crystal, space group, system, functional, remark, result, experiment
Mg₆Cu₂AuBi₃, "Immm, orthorhombic", -, HISS, doubtful, mean density of states in a window of roughly ±0.4 eV centred on EF 0.298 states/eV per atom, -
MnB₂, "P6₃/mmc, hexagonal", lattice fixed to that of WB₂, LDA, -, mean density of states in a window of roughly ±0.4 eV centred on EF 0.672 states/eV per atom; spin polarisation in the vicinity of the Fermi level 34.43 %; maximum local spin moment 1.867 μ_B, "unstrained MnB2 (P6/mmm): ordered moment = 2.6 μB (for Mn, 77 K)"
Y₃Bi₅O₄, "C2, monoclinic", -, TM, -, mean density of states in a window of roughly ±0.4 eV centred on EF 0.345 states/eV per atom, -
Fe₂PdPtNi₄B₄, "Amm2, orthorhombic", -, r2SCAN, -, mean density of states in a window of roughly ±0.4 eV centred on EF 0.640 states/eV per atom; spin polarisation in the vicinity of the Fermi level -33.20 %; ω_max(Γ) of the simulation cell 527.6 cm⁻¹; maximum local spin moment 2.759 μ_B; formation energy referenced to the Fmm2 phases of FePdNi₂B₂ and FePtNi₂B₂ -0.527 meV atom⁻¹, -
Mn₂NiPt₉, "P3̄m1, trigonal", -, WC, -, mean density of states in a window of roughly ±0.4 eV centred on EF 1.090 states/eV per atom; spin polarisation in the vicinity of the Fermi level 2.27 %; maximum local spin moment 3.683 μ_B, -
Y₆As₂PSb₃, "C2/m, monoclinic", -, HSE06, -, mean density of states in a window of roughly ±0.4 eV centred on EF 0.104 states/eV per atom, -
Ca3Mg3Ag2Au4, Cm, -, HSE06, -, mean density of states in a window of roughly ±0.4 eV centred on EF 0.385 states/eV per atom; formation energy referenced to the R3̄m phases of CaMgAu₂ and CaMgAg₂ -11.61 meV atom⁻¹, -
V₃ZnC₂, "P6₃/mmc, hexagonal", -, r2SCAN, -, mean density of states in a window of roughly ±0.4 eV centred on EF 0.538 states/eV per atom, -
SrMgAgSn₂, "F222, orthorhombic", -, PBEsol, -, mean density of states in a window of roughly ±0.4 eV centred on EF 0.242 states/eV per atom, -
Mg₃HgO₄, "P4/nmm, tetragonal", -, PBEsol, -, mean density of states in a window of roughly ±0.4 eV centred on EF 0.043 states/eV per atom; GH 60.26 GPa; Young's modulus (Voigt–Reuss–Hill average) 158.5 GPa; single-crystal elastic constant C11 268.5 GPa; single-crystal elastic constant C12 94.89 GPa; single-crystal elastic constant C13 101.4 GPa, -
Ag₂Pd₂Al₃, "Imm2, orthorhombic", -, AM05, -, mean density of states in a window of roughly ±0.4 eV centred on EF 0.317 states/eV per atom, -
rock-salt ZrN, -, -, PBEsol, -, mean density of states in a window of roughly ±0.4 eV centred on EF 0.324 states/eV per atom, -
HfZrNbN₃, "P6̄m2, hexagonal", -, optB86b-vdW, -, mean density of states in a window of roughly ±0.4 eV centred on EF 0.370 states/eV per atom, -
Y2Ga2Se, C2/m, -, MS1, -, mean density of states in a window of roughly ±0.4 eV centred on EF 0.237 states/eV per atom, -
Y₃Lu₅O₄, "C2, monoclinic", -, HSE06, -, mean density of states in a window of roughly ±0.4 eV centred on EF 0.379 states/eV per atom, -
Mg₂LaZn₂, "Fmmm, orthorhombic", -, HSE06, -, mean density of states in a window of roughly ±0.4 eV centred on EF 0.635 states/eV per atom, -